Relaxed structures from a DFT study of S on As's site at the Al core of the 30° Shockley partial in AlAs (F-43m)

They can include metastable forms and reference structures, such as a clean host or a free molecule. Learned potentials proposed many of the starting structures, and made any amorphous part.

The defect in the dipole's cell (Al288As287S, charge -1), relaxed in r2SCAN:
576
Lattice="21.4726 -19.6914 0.9582 20.3661 19.6914 -0.876 0 0 16.0645" pbc="T T T"
As 12.515 9.414 -0.382
Al 14.85 10.226 -0.258
Al 28.777 10.279 -0.309
As 17.215 6.136 -0.211
As 24.192 6.14 -0.177
Al 19.538 6.951 -0.176
Al 26.497 6.97 -0.232
As 19.52 9.411 -0.188
As 26.475 9.424 -0.23
Al 21.84 10.233 -0.18
As 14.878 12.693 -0.231
Al 17.213 13.506 -0.153
Al 24.173 13.521 -0.17
Al 24.259 3.684 -0.123
As 21.853 12.692 -0.142
As 17.275 15.967 -0.062
As 24.217 15.979 -0.09
Al 15.085 0.402 0.032
Al 19.612 16.801 -0.035
As 12.784 -0.419 0.1
Al 26.909 -2.867 0.216
Al 12.937 -2.865 0.265
As 31.686 -3.6 0.361
Al 10.694 -6.102 0.473
Al 31.671 -6.092 0.468
As 10.635 -3.646 0.479
As 8.402 -6.972 0.603
Al 6.176 -2.878 0.726
Al 34.027 -2.814 0.821
As 6.358 -0.42 0.863
Al 4.063 0.414 0.951
As 41.252 -0.426 1.081
Al 38.965 0.41 1.138
As 34.187 -0.341 1.223
As 4.251 2.876 1.207
Al 6.612 3.674 1.274
As 6.659 6.145 1.368
Al 34.544 3.756 1.473
As 34.562 6.189 1.511
Al 9.007 6.925 1.543
Al 11.348 10.258 1.603
As 11.403 2.792 1.662
S 32.239 3.057 1.653
As 13.698 6.119 1.704
Al 29.943 7.034 1.657
As 29.941 9.47 1.678
Al 13.729 3.646 1.779
Al 27.713 3.701 1.826
As 20.71 6.135 1.839
As 27.661 6.156 1.77
Al 16.027 6.942 1.784
Al 23.024 6.956 1.831
As 16.021 9.408 1.762
As 22.999 9.412 1.824
Al 18.35 10.226 1.818
Al 25.312 10.238 1.787
As 25.312 12.69 1.827
As 30.101 -0.403 1.906
As 18.46 2.86 1.882
As 25.424 2.86 1.89
Al 20.774 3.677 1.896
As 18.37 12.688 1.855
Al 20.697 13.513 1.875
Al 23.081 16.812 1.94
As 16.299 -0.418 2.039
As 23.26 -0.423 2.028
Al 18.596 0.404 2.018
Al 25.559 0.402 1.996
As 20.752 15.973 1.962
Al 11.592 0.35 2.131
As 18.748 -16.818 2.213
Al 21.073 -15.988 2.175
As 21.143 -13.527 2.249
Al 21.14 -6.152 2.245
As 21.083 -3.695 2.171
Al 16.416 -2.871 2.185
Al 23.398 -2.879 2.175
Al 16.527 -12.699 2.307
Al 23.472 -12.708 2.257
As 16.526 -10.245 2.328
As 23.495 -10.245 2.281
Al 18.844 -9.426 2.283
Al 25.826 -9.435 2.323
As 18.824 -6.97 2.26
As 25.82 -6.969 2.292
Al 14.175 -6.146 2.331
As 14.118 -3.698 2.265
As 28.109 -3.678 2.266
Al 30.434 -2.827 2.301
Al 32.219 0.7 2.325
Al 11.889 -9.408 2.441
Al 28.148 -6.146 2.361
As 30.498 -10.281 2.461
As 11.865 -6.962 2.45
As 32.841 -6.948 2.508
Al 7.256 -6.168 2.638
Al 9.562 -2.845 2.599
Al 35.183 -6.156 2.72
As 7.272 -3.729 2.718
As 35.234 -3.686 2.806
Al 37.595 -2.891 2.91
As 2.872 -0.413 2.95
Al 7.49 0.403 2.931
Al 0.574 0.413 3.019
As 37.804 -0.433 3.121
As 9.648 -0.524 3.242
Al 35.509 0.361 3.22
As 7.767 2.855 3.297
As 35.618 2.849 3.44
Al 33.437 7.021 3.543
Al 10.153 3.572 3.6
As 10.173 6.069 3.584
As 31.115 6.245 3.639
As 12.512 9.41 3.635
Al 31.13 3.827 3.705
Al 12.501 6.926 3.687
Al 28.779 10.255 3.709
As 14.954 2.843 3.818
As 28.898 2.853 3.803
As 17.214 6.133 3.805
As 24.192 6.137 3.837
Al 19.536 6.949 3.841
Al 26.496 6.968 3.785
As 19.517 9.408 3.828
As 26.472 9.418 3.785
Al 14.844 10.23 3.757
Al 21.838 10.23 3.837
As 14.868 12.702 3.783
Al 24.165 13.516 3.849
As 21.952 2.857 3.913
Al 17.27 3.673 3.872
Al 24.255 3.681 3.892
As 21.847 12.688 3.875
Al 17.205 13.508 3.865
As 24.203 15.973 3.933
As 19.791 -0.418 4.029
As 26.69 -0.424 4.036
Al 22.088 0.401 4.021
Al 28.986 0.373 3.954
As 17.261 15.971 3.961
Al 19.598 16.804 3.981
As 12.896 -0.443 4.134
Al 15.168 0.389 4.063
As 22.219 -16.814 4.173
Al 17.582 -15.993 4.222
Al 24.56 -15.993 4.18
As 17.604 -3.695 4.19
As 24.581 -3.699 4.205
Al 19.908 -2.873 4.165
Al 26.9 -2.873 4.242
As 17.663 -13.532 4.301
As 24.629 -13.528 4.264
Al 19.987 -12.708 4.262
Al 26.969 -12.72 4.329
As 20.003 -10.248 4.287
As 26.997 -10.248 4.345
Al 15.376 -9.419 4.345
Al 22.326 -9.43 4.285
As 15.352 -6.972 4.323
As 22.311 -6.97 4.26
Al 24.636 -6.159 4.286
Al 17.66 -6.148 4.266
Al 12.978 -2.891 4.296
As 13.064 -10.235 4.422
Al 29.334 -9.434 4.446
As 29.346 -6.951 4.394
As 31.706 -3.593 4.376
Al 10.733 -6.205 4.512
Al 31.675 -6.089 4.482
As 10.709 -3.777 4.546
As 8.41 -6.998 4.622
Al 6.154 -2.876 4.751
Al 34.079 -2.86 4.827
As 6.274 -0.412 4.917
Al 32.279 0.703 4.914
Al 4.001 0.419 4.998
As 41.221 -0.42 5.09
Al 38.923 0.408 5.165
As 4.235 2.879 5.234
As 34.396 -0.443 5.255
Al 6.596 3.678 5.298
As 6.653 6.145 5.393
Al 34.579 3.777 5.49
As 34.598 6.215 5.527
Al 9.002 6.922 5.559
Al 11.344 10.256 5.618
As 11.385 2.757 5.672
As 32.289 3.025 5.663
As 13.69 6.101 5.717
Al 29.953 7.006 5.688
As 29.947 9.444 5.695
Al 13.724 3.622 5.79
Al 27.724 3.693 5.818
As 27.662 6.147 5.78
Al 16.021 6.933 5.798
Al 23.027 6.951 5.847
As 16.016 9.401 5.774
As 22.996 9.406 5.84
Al 18.345 10.219 5.833
Al 25.31 10.224 5.806
As 25.302 12.673 5.844
As 30.277 -0.359 5.946
As 18.472 2.861 5.895
As 25.427 2.859 5.897
Al 20.783 3.678 5.913
As 20.713 6.134 5.854
As 18.364 12.681 5.869
Al 20.689 13.507 5.89
Al 18.651 0.407 6.036
Al 25.532 0.401 6.027
As 20.737 15.967 5.975
Al 23.06 16.808 5.957
As 16.377 -0.428 6.057
As 23.24 -0.425 6.05
Al 11.599 0.311 6.104
As 18.721 -16.817 6.219
Al 21.054 -15.989 6.185
As 21.082 -3.693 6.187
Al 16.453 -2.883 6.202
Al 23.395 -2.879 6.193
As 21.136 -13.527 6.264
Al 16.542 -12.676 6.325
Al 23.467 -12.708 6.272
As 16.538 -10.228 6.345
As 23.493 -10.244 6.297
Al 18.852 -9.416 6.299
Al 25.825 -9.432 6.344
As 18.827 -6.962 6.277
As 25.823 -6.965 6.31
Al 14.2 -6.176 6.348
Al 21.142 -6.149 6.261
As 14.167 -3.729 6.28
As 28.127 -3.667 6.279
Al 30.455 -2.799 6.314
Al 28.153 -6.137 6.378
As 30.495 -10.284 6.478
Al 11.91 -9.477 6.461
As 11.913 -7.052 6.467
As 32.836 -6.95 6.525
Al 7.247 -6.203 6.65
Al 9.563 -3.024 6.609
Al 35.178 -6.164 6.749
As 7.24 -3.764 6.734
As 35.223 -3.698 6.854
Al 37.576 -2.884 6.936
As 2.816 -0.418 6.975
Al 0.538 0.418 7.03
Al 7.345 0.404 6.997
As 9.535 -0.626 7.226
As 37.748 -0.421 7.166
Al 35.455 0.435 7.3
As 7.77 2.837 7.316
As 35.656 2.895 7.48
Al 10.168 3.567 7.619
As 10.171 6.062 7.598
Al 33.438 6.995 7.564
As 12.51 9.406 7.648
Al 31.111 3.777 7.69
As 31.117 6.216 7.675
Al 12.502 6.923 7.699
Al 28.78 10.238 7.722
As 14.966 2.847 7.828
As 28.856 2.883 7.832
As 17.217 6.136 7.819
Al 26.503 6.953 7.804
As 19.516 9.408 7.844
As 26.474 9.404 7.8
Al 14.845 10.219 7.772
As 14.872 12.686 7.799
Al 29.027 0.434 7.909
As 21.962 2.858 7.931
Al 17.282 3.676 7.883
Al 24.268 3.679 7.908
As 24.195 6.134 7.854
Al 19.54 6.949 7.856
Al 21.837 10.227 7.853
As 21.84 12.684 7.891
Al 17.205 13.502 7.878
Al 24.159 13.508 7.865
As 24.183 15.963 7.946
As 26.73 -0.414 8.026
Al 15.214 0.395 8.038
As 17.262 15.963 7.97
Al 19.594 16.8 7.997
As 12.962 -0.465 8.062
As 19.799 -0.418 8.067
Al 22.092 0.401 8.052
As 22.203 -16.81 8.186
Al 24.545 -15.987 8.201
As 17.616 -3.697 8.22
As 24.585 -3.693 8.22
Al 19.917 -2.873 8.188
Al 17.603 -15.983 8.257
As 17.67 -13.521 8.321
As 24.622 -13.524 8.282
Al 19.988 -12.701 8.282
As 20.005 -10.24 8.306
Al 22.327 -9.425 8.302
As 22.312 -6.965 8.278
Al 17.666 -6.151 8.289
Al 24.637 -6.153 8.302
Al 13.014 -2.919 8.289
Al 26.907 -2.866 8.25
Al 26.966 -12.727 8.356
As 26.995 -10.255 8.365
Al 15.378 -9.427 8.368
As 15.361 -6.978 8.354
As 29.341 -6.956 8.41
As 31.691 -3.6 8.397
As 13.071 -10.259 8.461
Al 29.331 -9.438 8.463
Al 10.756 -6.304 8.496
Al 31.67 -6.091 8.5
As 10.781 -3.901 8.502
As 8.411 -7.016 8.633
Al 6.127 -2.885 8.768
Al 34.045 -2.824 8.857
As 6.177 -0.423 8.973
Al 3.927 0.428 9.021
As 41.222 -0.427 9.105
Al 38.942 0.411 9.165
As 34.206 -0.376 9.259
As 4.226 2.88 9.251
Al 6.607 3.645 9.333
As 6.655 6.121 9.414
Al 34.544 3.757 9.521
As 34.59 6.202 9.56
Al 9.002 6.914 9.577
Al 11.344 10.254 9.633
As 11.441 2.799 9.684
As 32.237 3.027 9.685
As 13.706 6.128 9.731
Al 29.955 7.012 9.7
As 29.946 9.45 9.715
As 9.602 -0.633 9.81
Al 13.759 3.661 9.802
As 27.667 6.143 9.806
Al 16.034 6.947 9.814
As 16.021 9.411 9.794
Al 25.316 10.227 9.818
As 30.084 -0.431 9.944
As 18.473 2.863 9.912
As 25.427 2.858 9.926
Al 20.787 3.678 9.929
Al 27.724 3.686 9.865
As 20.716 6.135 9.87
Al 23.031 6.952 9.864
As 23.001 9.407 9.856
Al 18.349 10.225 9.85
As 18.362 12.686 9.888
As 25.312 12.679 9.854
Al 20.687 13.508 9.908
Al 11.805 0.369 10.036
Al 25.563 0.401 10.033
As 20.729 15.966 9.994
Al 23.05 16.805 9.974
As 16.346 -0.42 10.081
As 23.262 -0.422 10.071
Al 18.631 0.408 10.059
As 18.742 -16.817 10.245
Al 21.061 -15.984 10.209
As 21.085 -3.691 10.211
Al 16.451 -2.875 10.221
Al 23.399 -2.877 10.211
As 21.138 -13.524 10.282
Al 16.533 -12.683 10.345
Al 23.465 -12.705 10.292
As 23.49 -10.244 10.314
Al 18.85 -9.417 10.32
As 18.828 -6.962 10.302
As 25.813 -6.974 10.326
Al 21.143 -6.148 10.281
As 14.164 -3.718 10.304
As 28.098 -3.693 10.298
Al 30.419 -2.837 10.332
Al 32.21 0.671 10.335
As 16.535 -10.232 10.371
Al 25.821 -9.437 10.361
Al 14.196 -6.168 10.366
Al 28.141 -6.155 10.394
As 30.494 -10.29 10.493
Al 11.91 -9.47 10.489
As 11.91 -7.044 10.503
As 32.838 -6.953 10.539
Al 9.597 -3.021 10.457
Al 7.258 -6.191 10.661
As 7.268 -3.746 10.731
Al 35.181 -6.167 10.756
As 35.236 -3.703 10.845
Al 37.591 -2.892 10.946
Al 7.551 0.333 10.934
As 2.773 -0.423 10.999
Al 0.505 0.421 11.059
As 37.805 -0.436 11.16
Al 35.511 0.367 11.253
As 7.829 2.788 11.326
As 35.659 2.85 11.484
Al 10.2 3.57 11.641
As 10.183 6.066 11.611
Al 33.433 7.02 11.583
Al 31.142 3.825 11.736
As 31.11 6.256 11.707
Al 12.509 6.931 11.716
As 12.513 9.413 11.665
Al 28.785 10.25 11.741
As 14.963 2.858 11.848
As 17.22 6.138 11.836
Al 26.505 6.964 11.818
As 26.477 9.415 11.818
Al 14.846 10.231 11.791
As 14.868 12.701 11.821
As 28.893 2.857 11.863
Al 17.281 3.678 11.901
Al 24.266 3.679 11.931
As 24.197 6.136 11.873
Al 19.542 6.95 11.872
As 19.52 9.409 11.859
Al 21.84 10.229 11.867
As 21.848 12.687 11.904
Al 17.204 13.508 11.9
Al 24.166 13.514 11.875
As 24.203 15.969 11.949
Al 28.99 0.377 11.987
As 21.959 2.859 11.952
As 17.258 15.97 11.998
Al 19.594 16.803 12.021
As 12.88 -0.436 12.114
As 19.784 -0.414 12.087
As 26.692 -0.425 12.072
Al 15.155 0.403 12.059
Al 22.085 0.402 12.065
As 22.202 -16.81 12.21
Al 24.546 -15.986 12.222
As 17.604 -3.688 12.244
As 24.578 -3.699 12.241
Al 19.909 -2.87 12.207
Al 17.595 -15.993 12.27
As 17.67 -13.53 12.336
As 24.623 -13.523 12.299
Al 19.987 -12.705 12.299
As 20.005 -10.245 12.324
Al 22.326 -9.428 12.32
As 22.311 -6.969 12.297
Al 24.634 -6.158 12.32
Al 17.66 -6.142 12.309
Al 12.982 -2.891 12.294
Al 26.897 -2.874 12.272
Al 26.968 -12.73 12.37
As 26.997 -10.256 12.379
Al 15.375 -9.412 12.387
As 15.351 -6.962 12.379
As 29.344 -6.957 12.425
As 31.703 -3.596 12.407
As 13.066 -10.232 12.495
Al 29.333 -9.439 12.479
Al 10.735 -6.203 12.498
Al 31.673 -6.09 12.513
As 10.718 -3.774 12.486
As 8.415 -7 12.649
Al 6.151 -2.868 12.772
Al 34.08 -2.864 12.858
As 6.235 -0.409 12.9
Al 32.274 0.655 12.927
Al 3.972 0.422 12.987
As 41.21 -0.422 13.149
Al 38.916 0.407 13.208
As 34.409 -0.452 13.292
As 4.247 2.876 13.254
Al 6.63 3.631 13.329
As 6.664 6.113 13.417
Al 34.569 3.766 13.504
As 34.598 6.207 13.563
Al 9.007 6.916 13.589
As 11.435 2.807 13.711
As 32.29 2.982 13.728
As 13.707 6.132 13.749
Al 29.955 7.021 13.728
As 29.945 9.463 13.745
Al 11.345 10.256 13.65
As 9.459 -0.553 13.776
Al 13.749 3.663 13.824
As 27.666 6.153 13.823
Al 16.035 6.949 13.83
As 16.025 9.413 13.808
Al 25.313 10.235 13.834
As 18.463 2.862 13.932
As 25.437 2.862 13.947
Al 20.777 3.676 13.946
Al 27.738 3.697 13.859
As 20.712 6.134 13.887
Al 23.027 6.954 13.878
As 23 9.41 13.872
Al 18.353 10.227 13.865
As 18.373 12.688 13.901
As 25.311 12.686 13.869
Al 20.699 13.512 13.922
As 30.269 -0.373 13.984
As 20.754 15.971 14.006
Al 23.082 16.81 13.984
As 16.293 -0.411 14.107
As 23.24 -0.423 14.09
Al 11.637 0.355 14.087
Al 18.595 0.406 14.077
Al 25.533 0.403 14.059
Al 21.055 -15.989 14.231
As 21.081 -3.692 14.227
Al 16.42 -2.866 14.24
Al 23.394 -2.878 14.228
As 18.726 -16.819 14.27
As 21.137 -13.527 14.3
Al 23.466 -12.707 14.31
As 23.493 -10.244 14.331
Al 18.851 -9.416 14.335
As 18.826 -6.962 14.317
As 25.822 -6.966 14.341
Al 21.141 -6.148 14.297
As 14.122 -3.689 14.326
As 28.121 -3.675 14.309
Al 30.445 -2.807 14.341
Al 16.54 -12.678 14.354
As 16.537 -10.228 14.384
Al 25.825 -9.432 14.374
Al 14.175 -6.14 14.386
Al 28.152 -6.143 14.408
As 30.497 -10.289 14.508
Al 11.89 -9.407 14.507
As 11.868 -6.96 14.527
Al 9.546 -2.853 14.473
As 32.836 -6.95 14.557
Al 7.254 -6.173 14.671
As 7.266 -3.738 14.741
Al 35.177 -6.161 14.786
As 35.22 -3.692 14.893
Al 7.547 0.372 14.907
Al 37.577 -2.885 14.973
As 2.859 -0.417 15.009
Al 0.571 0.415 15.071
As 37.755 -0.423 15.215
Al 35.463 0.426 15.323
As 7.808 2.82 15.353
As 35.635 2.887 15.511
As 10.18 6.077 15.631
Al 33.435 7.022 15.577
Al 10.181 3.584 15.651
Al 31.134 3.774 15.716
As 31.127 6.208 15.725
Al 12.508 6.932 15.734
Al 29.024 0.424 15.931
As 14.95 2.857 15.868
As 28.889 2.881 15.891
Al 17.27 3.675 15.921
As 21.954 2.859 15.965
As 19.774 -0.418 16.094
As 26.73 -0.413 16.06
Al 22.073 0.402 16.081
As 22.22 -16.812 16.219
Al 24.562 -15.992 16.226
Al 19.899 -2.873 16.22
Al 17.598 -15.983 16.299
As 24.63 -13.528 16.312
Al 19.99 -12.704 16.316
As 20.007 -10.244 16.338
Al 22.329 -9.427 16.335
As 22.315 -6.967 16.31
Al 24.639 -6.154 16.333
Al 17.653 -6.145 16.32
As 17.593 -3.691 16.251
As 24.588 -3.693 16.253
As 17.668 -13.525 16.352
Al 26.973 -12.728 16.372
As 26.998 -10.255 16.389
Al 15.371 -9.413 16.397
As 15.343 -6.963 16.384
As 29.343 -6.955 16.441
As 13.057 -10.227 16.492
Al 29.333 -9.438 16.493
